{"formula": "Sn at the symmetric (10-13)[1-210] tilt GB in Ru (hcp)", "case": "substituting for Ru, 1.5 solute atoms per nm²", "xc": "PBEsol + Landauer transport", "remark": "the same calculation in r2SCAN missed its lab check on pure metals' clean boundaries; may not be converged", "solute contribution to the specific grain boundary resistance [fΩ m²]": 0.122, "resistance–area product (RA) [fΩ m²]": 0.442, "average probability of electron reflection [%]": 43.6, "Landauer conductance per unit area [×10¹⁵ S/m²]": 0.9877}
{"formula": "interstitial B at the Σ5 (310)[001] symmetric tilt grain boundary in θ-CuAl2", "case": "1.1 solute atoms per nm²", "xc": "PBEsol + Landauer transport", "remark": "the same calculation in r2SCAN missed its lab check on pure metals' clean boundaries; may include another fault beside the boundary; may not be converged", "solute contribution to the specific grain boundary resistance [fΩ m²]": 0.126, "resistance–area product (RA) [fΩ m²]": 0.573, "average probability of electron reflection [%]": 35.4, "Landauer conductance per unit area [×10¹⁵ S/m²]": 0.6181}
{"formula": "Mg at the Σ5 (210)[001] symmetric tilt grain boundary in fcc Al", "case": "substituting for Al, 2.8 solute atoms per nm²", "xc": "r2SCAN + Landauer transport", "remark": "this method missed its lab check on pure metals' clean boundaries; may not be converged", "solute contribution to the specific grain boundary resistance [fΩ m²]": 0.117, "resistance–area product (RA) [fΩ m²]": 0.554, "average probability of electron reflection [%]": 43.9, "Landauer conductance per unit area [×10¹⁵ S/m²]": 0.7924}
{"formula": "C at the grain boundary of a Σ13 (431)[-111] symmetric tilt bicrystal of bcc W", "case": "interstitial, 3.91 solute atoms per nm²", "xc": "r2SCAN + Landauer transport", "remark": "this method missed its lab check on pure metals' clean boundaries; the solute changed the boundary's structure; the functionals differ widely on the added resistance; may not be converged", "solute contribution to the specific grain boundary resistance [fΩ m²]": 0.030, "resistance–area product (RA) [fΩ m²]": 1.52, "average probability of electron reflection [%]": 55.5, "Landauer conductance per unit area [×10¹⁵ S/m²]": 0.3660}
{"formula": "Mo substituting for Al at the Σ5 (210)[001] symmetric tilt grain boundary in CsCl-type RuAl", "case": "2.51 solute atoms per nm²", "xc": "r2SCAN + Landauer transport", "remark": "this method missed its lab check on pure metals' clean boundaries; the solute hardly binds there; the solute's site lies off the boundary plane; may not be converged", "solute contribution to the specific grain boundary resistance [fΩ m²]": 0.42, "resistance–area product (RA) [fΩ m²]": 2.23, "average probability of electron reflection [%]": 74.9, "Landauer conductance per unit area [×10¹⁵ S/m²]": 0.3362}
{"formula": "Mn at the Σ9 (221)[1-10] symmetric tilt boundary in face-centred cubic Rh", "case": "substituting for Rh, 4.62 solute atoms per nm²", "xc": "PBEsol + Landauer transport", "remark": "the same calculation in r2SCAN missed its lab check on pure metals' clean boundaries; what a magnetic solute adds depends strongly on the functional; may not be converged", "solute contribution to the specific grain boundary resistance [fΩ m²]": 0.118, "resistance–area product (RA) [fΩ m²]": 0.525, "average probability of electron reflection [%]": 54.1, "Landauer conductance per unit area [×10¹⁵ S/m²]": 1.031}
{"formula": "Ta at the Σ9 (221)[1-10] symmetric tilt boundary in face-centred cubic Ir", "case": "substituting for Ir, 1.13 solute atoms per nm²", "xc": "LAK + Landauer transport", "remark": "the same calculation in r2SCAN missed its lab check on pure metals' clean boundaries; may not be converged", "solute contribution to the specific grain boundary resistance [fΩ m²]": 0.067, "resistance–area product (RA) [fΩ m²]": 0.741, "average probability of electron reflection [%]": 58.8, "Landauer conductance per unit area [×10¹⁵ S/m²]": 0.7930}
{"formula": "Zn substituting for Al at the Σ3 (111)[1-10] symmetric tilt grain boundary in CsCl-type NiAl", "case": "3.52 solute atoms per nm²", "xc": "LAK + Landauer transport", "remark": "the same calculation in r2SCAN missed its lab check on pure metals' clean boundaries; the solute hardly binds there; the solute's site lies off the boundary plane; may not be converged", "solute contribution to the specific grain boundary resistance [fΩ m²]": 0.087, "resistance–area product (RA) [fΩ m²]": 0.805, "average probability of electron reflection [%]": 46.5, "Landauer conductance per unit area [×10¹⁵ S/m²]": 0.5776}
{"formula": "Mn replacing Sc at the Σ = 11 (113)[1-10] symmetrical tilt grain boundary in Cu3Au-type Al3Sc", "case": "1.81 solute atoms per nm²", "xc": "r2SCAN + Landauer transport", "remark": "this method missed its lab check on pure metals' clean boundaries; what a magnetic solute adds depends strongly on the functional; may not be converged", "solute contribution to the specific grain boundary resistance [fΩ m²]": -0.060, "resistance–area product (RA) [fΩ m²]": 1.68, "average probability of electron reflection [%]": 49.0, "Landauer conductance per unit area [×10¹⁵ S/m²]": 0.2921}
{"formula": "Cu substituting for Si at the (111) twin boundary in MnP-type NiSi", "case": "0.88 solute atoms per nm²", "xc": "PBEsol + Landauer transport", "remark": "the same calculation in r2SCAN missed its lab check on pure metals' clean boundaries; the solute hardly binds there; the solute's site lies off the boundary plane; may not be converged", "solute contribution to the specific grain boundary resistance [fΩ m²]": 0.070, "resistance–area product (RA) [fΩ m²]": 1.54, "average probability of electron reflection [%]": 48.9, "Landauer conductance per unit area [×10¹⁵ S/m²]": 0.3173}
{"formula": "Ag at the Σ9 (114)[1-10] symmetric tilt boundary in face-centred cubic Cu", "case": "substituting for Cu, 3.69 solute atoms per nm²", "xc": "r2SCAN + Landauer transport", "remark": "this method missed its lab check on pure metals' clean boundaries; a lower structure may exist; may not be converged", "solute contribution to the specific grain boundary resistance [fΩ m²]": 0.016, "resistance–area product (RA) [fΩ m²]": 0.134, "average probability of electron reflection [%]": 13.1, "Landauer conductance per unit area [×10¹⁵ S/m²]": 0.9840}
{"formula": "C54 TiSi2 (131) twin boundary with Mg substituting for Ti", "case": "2.74 solute atoms per nm², with a the shortest axis and c the longest", "xc": "r2SCAN + Landauer transport", "remark": "this method missed its lab check on pure metals' clean boundaries; may not be converged", "solute contribution to the specific grain boundary resistance [fΩ m²]": 0.17, "resistance–area product (RA) [fΩ m²]": 2.12, "average probability of electron reflection [%]": 56.9, "Landauer conductance per unit area [×10¹⁵ S/m²]": 0.2690}
{"formula": "Ag at the Σ7(321)[-111] symmetric tilt GB in bcc Mo", "case": "substituting for Mo, 1.08 solute atoms per nm²", "xc": "r2SCAN + Landauer transport", "remark": "this method missed its lab check on pure metals' clean boundaries; may not be converged", "solute contribution to the specific grain boundary resistance [fΩ m²]": 0.060, "resistance–area product (RA) [fΩ m²]": 0.827, "average probability of electron reflection [%]": 49.6, "Landauer conductance per unit area [×10¹⁵ S/m²]": 0.6004}